First-principles data

one In adatom at the A step of Pt(111), the step with a square microfacet
functional: transition-state theory on PBEsol
remark: the same calculation in r2SCAN+rVV10 missed its lab check on barriers; only a scale, as the barrier is under 3 kT
intralayer hop rate per path on the terrace, 250 °C: 1.4e+11 s⁻¹
intralayer hop rate per path on the terrace, 400 °C: 2.3e+11 s⁻¹

a single Au adatom at an A step (with a square microfacet) of Rh(111)
functional: transition-state theory on RPBE with PBEsol's prefactor
remark: the same calculation in r2SCAN+rVV10 missed its lab check on barriers; only a scale, as the barrier is under 3 kT
intralayer hop rate per path on the terrace, 250 °C: 1.1e+11 s⁻¹
intralayer hop rate per path on the terrace, 400 °C: 1.9e+11 s⁻¹

single In atom adsorbed at a close-packed step of Nb(110)
functional: transition-state theory on r2SCAN+rVV10 with PBEsol's prefactor
remark: this method missed its lab check on barriers; the program warned about an electronic state; the slab's magnetism may be an artefact; only a scale, as the barrier is under 3 kT
intralayer hop rate per path on the terrace, 250 °C: 7.5e+10 s⁻¹
intralayer hop rate per path on the terrace, 400 °C: 1.4e+11 s⁻¹